| formula | system | functional | remark | result |
|---|---|---|---|---|
| CH2CHC(O)CHCC on Rh(211) | - | rev-vdW-DF2 | - | Bader charge on the adsorbate (net) -0.95 e; change in work function due to adsorption of one adsorbate per 1.07 nm² -0.49 eV; ω_max of the adsorbate (harmonic) 3085 1/cm |
| hydroxylated α-Al2O3(0001) surface (15.3 bridging OH nm⁻²) | reaction O-AlMe2* + H2O → O-AlMe(OH)* + CH4 (co-reactant's ligand exchange; following O-H* + AlMe3 → O-AlMe2* + CH4; the grafted Al is bonded to one O and one OH of the surface), 1.37 nm² surface cell | ωB97M-V//r2SCAN+rVV10 | not checked against measurements | precursor-state adsorption energy before reaction (negative = bound) -0.65 eV; reaction energy ΔE, separated reactants → separated products -1.59 eV; reaction energy for the lowest-energy site found, between separated reactants and separated products -1.79 eV; energy of reaction from isolated reactants to adsorbed products, before any product desorbs -1.75 eV; desorption energy of the volatile product 0.16 eV |